Formula, Space group, System, Method, Valence band maximum below the vacuum level [eV]
Sb2TeCl, R-3m, (0001) surface, r2SCAN+rVV10, 4.15
barium yttrium indium oxide (BaYInO4), Pca2_1, (100) surface, DFT (r2SCAN), 4.40
monoclinic lanthanum tantalate, -, (100) surface, DFT (r2SCAN), 6.26
M-yttrium tantalate, C2/c, (010) surface, DFT (r2SCAN), 7.88
In5As3Se3, Cm, (010) surface, r2SCAN+rVV10, 5.75
sodium tetrafluoroaurate (NaAuF4), I4/mcm, (100) surface, DFT (r2SCAN), 8.44
Ca2CdN2, I4/mmm, (110) surface, DFT (r2SCAN), 3.62
BiSb7Te12, C2/m, (001) surface, r2SCAN+rVV10, 5.19
barium trimolybdate (BaMo3O10), P2_1/c, (100) surface, r2SCAN+U, 7.60
WCl4, C2/m, (001) surface, r2SCAN+rVV10, 5.90
CuSrTeF, P4/nmm, (102) surface, r2SCAN+rVV10, 3.54
calcium peroxide (CaO2), I4/mmm, (001) surface, DFT (r2SCAN), 5.63
orthorhombic potassium niobate, -, (100) surface, r2SCAN+rVV10, 4.88
cadmium beryllium selenide (CdBe3Se4), R3m, (11-20) surface, DFT (r2SCAN), 5.73
polonium dioxide (PoO2), Fm-3m, (110) surface, r2SCAN+rVV10, 5.13
In3GaTe4, I-42m, (110) surface, r2SCAN+rVV10, 4.25
lanthanum indium telluride (La3InTe6), Cmc2_1, (110) surface, r2SCAN+rVV10, 4.76
zinc-blende copper(I) bromide, -, (110) surface, DFT (r2SCAN), 5.17
mercury cadmium telluride (HgCd2Te3), Cmc2_1, (110) surface, r2SCAN+rVV10, 5.47
LaYO2(O2), P21/m, (11-1) surface, DFT (r2SCAN), 5.25
Ga3PSe3, Pmn21, (010) surface, r2SCAN+rVV10, 5.60
SrS, Pm-3m, (111) surface, DFT (r2SCAN), 3.90
RbSr2BiO5, Immm, (011) surface, r2SCAN+rVV10, 3.96
indium gallium sulfide (InGaS3), Cmc2_1, (010) surface, r2SCAN+rVV10, 7.06